Calculated properties

Q: What does HSE06 give for the boron-boron pair (B_N–B_N) in h-BN (at the measured lattice, charge +1, spin 1/2, about Cs symmetry, nucleus: B with 1 N at 1.33 Å and 2 B at 1.56 to 1.57 Å, 1.56 Å from the atom with the most spin)?
A: The boron-11 quadrupole coupling constant (QCC) is -4.06 MHz, the η is 0.25, the N↑ − N↓ in the atom's Voronoi cell is 0.130 electrons, the s contribution to the site's PAW-sphere spin magnetisation is 0.001 electrons and the integrated p spin density inside the atomic PAW sphere is 0.050 electrons.